Computed values

vdW-DF2 predicts that a neutral Zr-on-Zn antisite in ZrAgZnSn in Pmmm (32-atom cell, from the pure elements) (remark: doubtful: it includes the strain energy of another functional's geometry) has a formation energy of 0.81 eV.